Simulation summary

HSE06 hybrid DFT predicts that IrLu₆O₁₂ (space group #148) has a D_calc of 9.767 g/cc, a mean nearest-neighbor separation of 2.065 angstrom, a unit-cell edge length a of 9.610 angstrom, a lattice parameter c of 9.144 angstrom and a mean Lu–neighbor distance (6 nearest neighbors) of 2.248 angstrom. r2SCAN meta-GGA predicts that Ir substituting for Fe (site 2 of 4) in Fe13Ge3 (space group Pm-3m) (1 in 26) has a density of electronic states g(E) within roughly 0.4 eV on either side of the Fermi level of 0.664 states/eV per atom, a DOS spin polarization near E_F of -44.52 %, a total magnetic moment per cell of 64.77 μ_B and a maximum spin magnetic moment on a single atom of 2.869 μ_B. r2SCAN meta-GGA gives the (100) surface of Ti2Ta2Zn (space group Fmmm) (5.2 Å film) a work function Φ of 3.73 eV. r2SCAN meta-GGA predicts that the Ge_P defect (next to 4 Al) in Al₃In₃N₄P₂ (space group #1) (site fraction 1/4) (remark: doubtful: the moment doesn't fit the electron count, so bands are partly filled on this k-mesh) has a total magnetic moment per cell of 0.562 μ_B and a maximum spin magnetic moment on a single atom of 0.093 μ_B. PBEsol+D3 predicts that CdCs₄HgTe₄ (space group #23) has a calculated energy gap of 1.67 eV. PET-MAD-S 1.6 (machine-learned potential) predicts that the (100) surface of Ir₂P₂Y (space group #129) (film thickness 8.2 Å) has a surface formation energy of 1.26 J/m2. HSE06 hybrid DFT predicts that the P_Sn defect in IrSeSn (space group #14) (site fraction 1/12) has a calculated width of the largest electronic gap close to E_F of 0.409 eV and a calculated HOMO-LUMO gap of 0.000 eV. HSE06 hybrid DFT predicts that Ge substituting for Ga in LaAuGa2 (space group R-3m) (1 in 16) has a density of electronic states g(E) within roughly 0.4 eV on either side of the Fermi level of 0.363 states/eV per atom. DFT (PBEsol) gives the Vac_As[0] defect (site 2 of 5) in As₅GaIn₆Sb₂ (space group #8) (42-atom supercell) a mean radial displacement of the defect's first coordination shell (positive outward) of -0.395 angstrom and a greatest distance moved by any host atom of 0.712 angstrom. r2SCAN+rVV10 gives CoHf₄Ir₄Ni₃Zr₄ (space group #215) (remark: doubtful: it includes the strain energy of another functional's geometry) an energy relative to the composition-weighted average of HfZrIrCo and HfZrIrNi in their F-43m forms of 1.190 meV/atom. DFT (PBEsol) gives the Va_Fe[0] defect in FeV₂W (space group #225) (32-atom cell, μ_i = μ_i(pure element)) an E_f of 3.34 eV. PET-OMAD-S (machine-learned potential) predicts that ZrAgAl (space group I4mm) has a shear modulus (VRH average) of 46.99 GPa, a Young's modulus (Voigt–Reuss–Hill average) of 122.9 GPa, an elastic tensor component C11 of 146.1 GPa, an elastic tensor component C12 of 79.55 GPa, an elastic tensor component C13 of 91.45 GPa and an elastic tensor component C33 of 145.0 GPa. TASK gives Cu2Ga2S3Te (space group C2) a calculated width of the largest electronic gap close to E_F of 1.480 eV and a calculated HOMO-LUMO gap of 1.480 eV. r2SCAN meta-GGA predicts that the Be_Mg defect (site 1 of 2) in InMg₂MoO₆ (space group #146) (site fraction 1/8) has a unit-cell edge length a of 5.175 angstrom, a lattice parameter c of 14.19 angstrom, an average of the 6 shortest interatomic distances from the doping site of 2.273 angstrom and a ΔV_atom/V_atom of -1.013 %. r2SCAN meta-GGA gives the Vac_B[0] defect (site 1 of 3) in B₄MoNbTa₂ (space group #38) (24-atom supercell) a reflectance at 589 nm of 56.02 %, a n at 589 nm of 3.498, an Im(ñ) at 589 nm of 3.403, a n at 193 nm of 1.998 and an Im(ñ) at 193 nm of 2.383. SevenNet-0 (machine-learned potential) gives Pd2Cu7 (space group P-31m) a mean atomic volume of 12.8 Å^3/atom.